First-principles data

an Au1 Cs1 S1 Se2(001) slab (C2/c) (7.0 Å thin film) was studied in optB88-vdW, where its electron affinity equals 3.3 eV.
PtPdNi2Si2 (P4mm) was studied in HISS, where its density of states within about 0.4 eV of the Fermi level equals 0.111 states/eV per atom.
The (100) surface of PtPd3Ni4 (I4/mmm) (3.8 Å film) was studied in DFT (r2SCAN), where its surface energy equals 1.9 J/m2.
Within DFT (PBEsol), Al1 C2 Hf4 Se1 (P6̄m2) is found to have a volume of 16 Å³/atom.